First-principles data

| Compound | Symmetry | System | Functional | Remark | Result | observed |
|---|---|---|---|---|---|---|
| BeHgS2 | P-4m2 | indium incorporated on the mercury sublattice (In_Hg), site fraction 1/8 | PET-OMat-S (machine-learned potential) | - | substitution energy -0.50 eV | - |
| Sn2SiGe2 | C2/m | - | r²SCAN+rVV10 | - | calculated band gap 0.00 eV | - |
| Na2ThAs2(10-11) | P-3m1 | 13.7 Å thick film | HSE | - | ionization potential 4.71 eV | - |
| Mg3VRh4 | P4/mmm | - | PBEsol+DMFT | - | largest lasting moment of a d shell in the paramagnet 0.550 μB; largest instantaneous moment of a d shell 1.927 μB | - |
| dicalcium stannate | Pbam | phosphorus incorporated on the oxygen sublattice (P_O) (4-fold site), site fraction 1/16 | AM05 | doubtful | calculated widest gap near the Fermi level 1.334 eV | undoped Ca2SnO4 (Pbam): band gap 5.05 eV |
| Mg2Pd4Sn3 | - | (001)-oriented film, ~9 Å thick ({0001} of the parent hexagonal lattice), outermost Sn replaced by Si | r²SCAN | - | calculated band gap 0.00 eV | - |
| Zr2TaRh | P4/mmm | - | r²SCAN | - | formation energy -0.39 eV per atom | - |
| ordered PbS0.2Te0.8 | C2/m | bismuth incorporated on the lead sublattice (Bi_Pb) (next to 6 Te), site fraction 1/15 | r²SCAN-L | doubtful: it includes the strain energy of another functional's geometry | substitution energy 1.27 eV | - |
| TiSn3SSe7 | Pm | arsenic incorporated on the selenium sublattice (As_Se) (site 3 of 7), site fraction 1/14 | DFT-LDA | doubtful: it includes the strain energy of another functional's geometry | substitution energy 1.42 eV | - |
| barium titanium oxide | Pm | neutral oxygen-site vacancy (V_O) (next to 1 Ti), 30-atom simulation cell | r²SCAN | - | net spin moment of the cell 1.951 μB; largest spin moment on one atom 0.227 μB | - |
| IrSiTe | P21/c | - | r²SCAN | - | lattice constant a 6.358 Å; lattice constant b 6.292 Å; lattice constant c 6.365 Å; density 9.897 g/cm³; mean distance to the nearest neighbour 2.465 Å; β of the conventional cell 113.5 ° | - |
| FeCo4(10-11) | P-3m1 | 8.5 Å thick film | GGA-PBEsol | - | density of states within about 0.2 eV of the Fermi level 1.028 states/eV per atom; spin polarisation near the Fermi level -65.55 %; largest spin moment on one atom 2.759 μB | - |
| ordered In0.5Al0.5As0.5Sb0.5(1 1 0) | Pmn21 | 7.5 Å thick film | r²SCAN | - | surface energy 0.51 J/m² | - |
| beta-nickel diphosphate(1 1 0) | - | 14.9 Å thick film | HSE | not the ground state | surface energy 0.44 J/m² | - |
| TaNbWSi6 | Fmm2 | neutral tungsten on the silicon site (W_Si) (next to 1 Nb, 5 Si, 3 Ta and 1 W), 27-atom simulation cell | HSE | - | density of states within about 0.4 eV of the Fermi level 0.254 states/eV per atom | - |
| Ag5Cu4(1 1 0) | I4/mmm | 8.0 Å thick film | r²SCAN | - | surface energy 1.20 J/m² | - |